| Crystal | Space group | Case | experimental value | Method | Result |
|---|---|---|---|---|---|
| LiAgAl2Se4 | I-42m | Cd substituting for Ag, 1 in 5 | - | r²SCAN | lattice parameter a 5.602 Å; c lattice constant 12.28 Å; average nearest-neighbor distance at the 4-coordinate dopant site 2.663 Å; relative change in volume per atom 1.613 % |
| Sr$_{3}$SeTe$_{2}$ | Immm, #71 | - | - | HSE | lattice parameter a 4.621 Å; unit cell dimension b 6.576 Å; c lattice constant 13.93 Å; mass density 4.685 g/cc; average nearest-neighbor distance 3.232 Å; separation of the closest pair of atoms 3.173 Å |
| chalcopyrite CuInTe$_{2}$ | - | gold at the indium position (Au$_{In}$), 1 in 8 | - | r²SCAN | lattice parameter a 6.197 Å; c lattice constant 12.46 Å; average nearest-neighbor distance at the 4-coordinate dopant site 2.727 Å; relative change in volume per atom -1.400 % |
| chalcopyrite CuGaTe$_{2}$ | - | - | a = 6.013, c = 11.93 Å (chalcopyrite, 298 K) | r²SCAN | lattice parameter a 6.037 Å; c lattice constant 12.00 Å |